Calculated properties

Compound, Space group, System, Theory, Remark, Result
calcium hafnium silicide CaHfSi2, "Amm2, orthorhombic", "(010) surface plane, slab thickness = 10.0 Å", LDA, -, avg. NN distance r_NN 2.590 Å; z_max − z_min of the slab's atomic positions 8.697 Å; minimum distance between any two atoms 2.369 Å
Sn3C2Ge, P3m1, "(11-20) surface, 5.7 Å film", PBEsol, -, avg. NN distance r_NN 2.083 Å; z_max − z_min of the slab's atomic positions 5.018 Å; minimum distance between any two atoms 1.390 Å
B31 MnP, -, "(001) surface plane, slab thickness = 8.8 Å", PBE, -, avg. NN distance r_NN 2.274 Å; z_max − z_min of the slab's atomic positions 8.008 Å; minimum distance between any two atoms 2.237 Å
ZrMoP2, P-6m2, "(11-20) surface, 4.9 Å film", PBEsol, -, avg. NN distance r_NN 2.447 Å; z_max − z_min of the slab's atomic positions 3.451 Å; minimum distance between any two atoms 2.275 Å
LiF, Fm-3m, "(001) surface, 13.7 Å film", LDA, -, avg. NN distance r_NN 1.942 Å; z_max − z_min of the slab's atomic positions 11.76 Å; minimum distance between any two atoms 1.917 Å
anti-CdI2-type Ti2O, "P-3m1, trigonal", "(10-10) surface plane, slab thickness = 15.5 Å", PBE, -, avg. NN distance r_NN 2.100 Å; z_max − z_min of the slab's atomic positions 14.18 Å; minimum distance between any two atoms 1.999 Å
tungsten iridium oxide WIrO4, "Cmmm, orthorhombic", "(100) surface plane, slab thickness = 13.2 Å", PBE, -, avg. NN distance r_NN 1.957 Å; z_max − z_min of the slab's atomic positions 12.90 Å; minimum distance between any two atoms 1.832 Å
face-centered cubic Cu, -, "(110) surface plane, slab thickness = 19.3 Å", PBE, -, avg. NN distance r_NN 2.538 Å; z_max − z_min of the slab's atomic positions 17.80 Å; minimum distance between any two atoms 2.494 Å
HfTi2N3, Immm, "(001) surface, 9.2 Å film", PBEsol, -, avg. NN distance r_NN 2.084 Å; z_max − z_min of the slab's atomic positions 7.605 Å; minimum distance between any two atoms 2.016 Å
intermetallic PdInSn2, "P-3m1, trigonal", "(11-20) surface plane, slab thickness = 6.7 Å", PBEsol, -, avg. NN distance r_NN 2.725 Å; z_max − z_min of the slab's atomic positions 4.641 Å; minimum distance between any two atoms 2.681 Å
titanium arsenide TiAs, "P6_3/mmc, hexagonal", "(11-20) surface plane, slab thickness = 3.6 Å", PBE, -, avg. NN distance r_NN 2.508 Å; z_max − z_min of the slab's atomic positions 2.451 Å; minimum distance between any two atoms 2.508 Å
ordered GaP0.5Sb0.5, "R3m, rhombohedral", "(11-20) surface plane, slab thickness = 8.3 Å", PBE, -, avg. NN distance r_NN 2.448 Å; z_max − z_min of the slab's atomic positions 7.285 Å; minimum distance between any two atoms 2.359 Å
MoP, P-6m2, "(11-20) surface, 4.9 Å film", PBE, -, avg. NN distance r_NN 2.411 Å; z_max − z_min of the slab's atomic positions 3.728 Å; minimum distance between any two atoms 2.352 Å
intermetallic ScTaFe, "Fmmm, orthorhombic", "(110) surface plane, slab thickness = 4.5 Å", PBEsol, doubtful, avg. NN distance r_NN 2.370 Å; z_max − z_min of the slab's atomic positions 3.779 Å; minimum distance between any two atoms 2.289 Å
intermetallic MoIr, "P-6m2, hexagonal", "(11-20) surface plane, slab thickness = 6.8 Å", LDA, -, avg. NN distance r_NN 2.595 Å; z_max − z_min of the slab's atomic positions 5.323 Å; minimum distance between any two atoms 2.562 Å
intermetallic Hf2Pd, -, "(100)-oriented film, ~8 Å thick, outermost Pd replaced by Au", PBEsol, -, avg. NN distance r_NN 2.814 Å; geometric thickness (center to center of the outermost atoms) 6.369 Å; distance from a substituted site to the nearest host atom in the film 2.822 Å
titanium cobalt silicide TiCoSi, "Pnma, orthorhombic", "(001) surface plane, slab thickness = 10.4 Å", PBE, -, avg. NN distance r_NN 2.363 Å; z_max − z_min of the slab's atomic positions 8.990 Å; minimum distance between any two atoms 2.241 Å
intermetallic PtCuAl4, "Cmme, orthorhombic", "(110) surface plane, slab thickness = 4.4 Å", PBEsol, -, avg. NN distance r_NN 2.524 Å; z_max − z_min of the slab's atomic positions 2.704 Å; minimum distance between any two atoms 2.488 Å
LiFeSSe, P3m1, "(11-20) surface, 5.3 Å film", LDA, doubtful, avg. NN distance r_NN 2.214 Å; z_max − z_min of the slab's atomic positions 4.752 Å; minimum distance between any two atoms 2.086 Å
MnP-type MoAs, "Pnma, orthorhombic", "(100) surface plane, slab thickness = 12.1 Å", PBE, -, avg. NN distance r_NN 2.551 Å; z_max − z_min of the slab's atomic positions 11.17 Å; minimum distance between any two atoms 2.509 Å
ordered Sn0.5Ge0.5Te, "Cm, monoclinic", "(010) surface plane, slab thickness = 6.4 Å", PBEsol, -, avg. NN distance r_NN 2.752 Å; z_max − z_min of the slab's atomic positions 4.275 Å; minimum distance between any two atoms 2.566 Å
L12 FePd3, "Pm-3m, cubic", "(111) surface plane, slab thickness = 4.4 Å", PBEsol, -, avg. NN distance r_NN 2.559 Å; z_max − z_min of the slab's atomic positions 2.240 Å; minimum distance between any two atoms 2.559 Å
niobium sulfide NbS2, "R-3m, rhombohedral", "atomically thin sheet, 1L", PBE+D3(BJ), -, avg. NN distance r_NN 2.472 Å; geometric thickness (center to center of the outermost atoms) 3.099 Å; lattice parameter along the a axis 3.336 Å
NbGeCSi, "P3m1, trigonal", "(11-20) surface plane, slab thickness = 5.5 Å", PBEsol, -, avg. NN distance r_NN 2.068 Å; z_max − z_min of the slab's atomic positions 4.447 Å; minimum distance between any two atoms 1.883 Å